compound, space group, system, functional, remark, result
rhombohedral Zn3S2Se, R3m, -, LDA, -, theoretical band gap 1.4 eV
trigonal InGaAsBi, P3m1, -, PBEsol, -, bulk modulus 48 GPa
tetragonal CdPb4SSe4, I-4m2, -, LDA, -, theoretical smallest direct gap 0.528 eV
AgInGa4Te2S2Se4, P2, -, SevenNet-0 (machine-learned potential), -, formation energy -0.5 eV per atom
tetragonal ordered MgS0.8Se0.2, I4/mmm, -, r²SCAN+rVV10, -, volume 18 Å³ per atom
orthorhombic LaAgPt2Tl2, Cccm, -, mBEEF, -, density of states within about 0.4 eV of the Fermi level 0.596 states/eV per atom
cubic TaRhCu4, F-43m, -, PBEsol+DMFT, -, theoretical band gap 0.0 eV
tetragonal Ag2HgGeTe4, I-42m, "+1.5% biaxial strain in the (100) plane, other dimensions held", PET-OMat-S+D3(BJ) (machine-learned potential), -, lowest optical phonon at the zone centre (negative if imaginary) 20.29 cm⁻¹
monoclinic CdAsS2Br, C2/m, -, vdW-DF, -, volume 26 Å³ per atom
AlSiCN, P3m1, at 8 GPa, r2SCAN, -, lowest optical phonon at the zone centre (negative if imaginary) 258.1 cm⁻¹; mean lattice thermal conductivity at 300 K 377.7 W/(m K); lattice thermal conductivity across the c axis at 300 K 421.4 W/(m K); lattice thermal conductivity along the c axis at 300 K 290.4 W/(m K); mean lattice thermal conductivity at 300 K with a single isotope of each element 392.0 W/(m K)
tetragonal TaP, I41md, +0.8% biaxial strain in the (001) plane, HSE06, -, volume 16 Å³ per atom
rhombohedral Sr2AuAs, R3m, -, LDA (VWN), doubtful: it includes the strain energy of another functional's geometry, energy relative to the Fm-3m structure 159.7 meV/atom